Computed values

Q: What does rev-vdW-DF2 give for Mo2STe3 in P3m1 (P3m1 order with 14% unlike pairs)?
A: The total energy with respect to the P3m1 configuration with 22% unlike-atom pairs is -0.001 meV/atom.

Q: What does rev-vdW-DF2 give for ordered WS₀.₅SeTe₀.₅ in P3m1 (13% unlike-species pairs, P3m1 ordering) (remark: doubtful: a label or description may not fit the structure that was computed)?
A: The total energy with respect to the P3m1 configuration with 22% unlike-atom pairs is -5.597 meV/atom.